First-principles data

formula  symmetry  theory  bulk modulus B_0 [GPa]
LiAgSn2F10·2H2O  P1, no. 1  DFT (r2SCAN)  21
Ga2Mn5  I4/mmm, no. 139  DFT-PBEsol  174